r²SCAN predicts that intermetallic Ti$_{3}$Mn (#71) has a longest Ti–X distance (X = first-shell neighbor) of 3.047 angstrom.
r²SCAN gives HfTiRuPtSb2 (Cc, monoclinic) (+1.6% uniaxial strain along [010]) a longest Ti–X distance (X = first-shell neighbor) of 3.239 angstrom and a strain averaged over the two transverse directions of -0.475 %.
r²SCAN predicts that FeB-type TiSi (Pnma) (+1% biaxial strain in the (001) plane) has a longest Ti–X distance (X = first-shell neighbor) of 2.760 angstrom and an out-of-plane strain normal to (001) of -0.495 %.
r²SCAN predicts that intermetallic TiNb$_{5}$ (#65) (at 5 GPa) has a longest Ti–X distance (X = first-shell neighbor) of 2.852 angstrom and a change in cell volume of -2.889 %.